KNbTe2 (P6_3/mmc) was studied in r²SCAN+rVV10, where its formation energy equals -0.78 eV atom⁻¹.

Within DFT (r2SCAN), K2NiH4 (I4/mmm) is found to have a formation energy of -0.26 eV atom⁻¹.

Within r²SCAN+rVV10, CaGaN (P4/nmm) is found to have a formation energy of -0.91 eV atom⁻¹.

Within DFT (LDA), Cu6Ga4S9 (P1) is found to have a formation energy of -0.53 eV atom⁻¹.

spinel ZnAl2Se4 was studied in r²SCAN+rVV10, where its formation energy equals -0.95 eV atom⁻¹.

Within DFT (r2SCAN), Mg2Pt2SnSi (P2_1/m) is found to have a formation energy of -0.71 eV atom⁻¹.

ZrPd2P2 (P-3m1) was studied in DFT (r2SCAN), where its formation energy equals -0.90 eV atom⁻¹.

Within rev-vdW-DF2, PbZn4Cl12 (P312) is found to have a formation energy of -1.10 eV atom⁻¹.

Within DFT (r2SCAN), Hf2Ga3 (Fdd2) is found to have a formation energy of -0.56 eV atom⁻¹.

Within DFT (r2SCAN), Nb4VSi3 (P-31m) is found to have a formation energy of -0.66 eV atom⁻¹.

Within r²SCAN+rVV10, K3BiSe3 (P2_13) is found to have a formation energy of -1.13 eV atom⁻¹.

Within r²SCAN+rVV10, Rb2ZrO3 (C2/m) is found to have a formation energy of -2.64 eV atom⁻¹.

Within DFT (r2SCAN), PrRhSi (P213) is found to have a formation energy of -1.01 eV atom⁻¹.

SrBiS2F (P4/nmm) was studied in r²SCAN+rVV10, where its formation energy equals -2.03 eV atom⁻¹.

La2MgGa2O7 (P-42_1m) was studied in DFT (r2SCAN), where its formation energy equals -2.91 eV atom⁻¹.

Cs2NbVO6 (P2_1/m) was studied in r²SCAN+rVV10, where its formation energy equals -2.62 eV atom⁻¹.

Within r²SCAN+rVV10, TlPb2Cl7 (C2/m) is found to have a formation energy of -1.18 eV atom⁻¹.

Measurements on CuInTe2 (I-42d) find a formation enthalpy of -107.1 kJ/mol. CuInTe2 (I-42d) was studied in hybrid DFT (HSE06), where its formation energy equals -0.43 eV atom⁻¹.

LiNbO3-type ZnSnO3 was studied in DFT (r2SCAN), where its formation energy equals -1.74 eV atom⁻¹.

Within DFT (r2SCAN), Ga2SnTe4 (I-4) is found to have a formation energy of -0.29 eV atom⁻¹.

Within DFT-PBEsol, MgCoAs (Pnma) is found to have a formation energy of -0.43 eV atom⁻¹.

In the lab, NaN3 (R-3m) shows a formation enthalpy of 21.7 kJ/mol (298.15 K). Within r²SCAN+rVV10, alpha-NaN3 is found to have a formation energy of -0.17 eV atom⁻¹.

Within DFT (r2SCAN), Rh2Ir2Be3 (I4/mmm) is found to have a formation energy of -0.52 eV atom⁻¹.

Rb2NaHoCl6 (I4/m) was studied in r²SCAN+rVV10, where its formation energy equals -2.49 eV atom⁻¹.